Computed values

Task: estimate the r²SCAN result for the (010) surface of YB2C (Pbam) (13.6 Å film).
Answer: work function 3.23 eV

Q: What does r²SCAN give for a V_N^{0} center in Sr2RuGaN (No. 123) (30-atom cell, from the pure elements)?
A: The E_f is 3.65 eV.

Task: estimate the r²SCAN result for Mn3Pt4Ni4 (Immm).
Answer: volume per atom 13.4 Å^3/atom

Task: estimate the HSEsol result for a (001) slab of YScIr (No. 62) (17.1 Å film).
Answer: calculated electronic band gap 0.00 eV

Task: estimate the vdW-DF2 result for Nb4Ru5Zn (No. 123) (remark: doubtful: it includes the strain energy of another functional's geometry).
Answer: formation energy per atom -0.20 eV/atom

Q: What does r2SCAN+SOC give for NbPd2Al3 (No. 123) (remark: doubtful: it includes the strain energy of another functional's geometry)?
A: The formation energy per atom is -0.73 eV/atom.

Task: estimate the PBEsol result for MnFe3Co2 (No. 65).
Answer: volume per atom 11.0 Å^3/atom

Q: What does PBEsol give for Pd2SeS3 (P21)?
A: The DOS near E_F (about ±0.4 eV) is 0.178 states/eV per atom.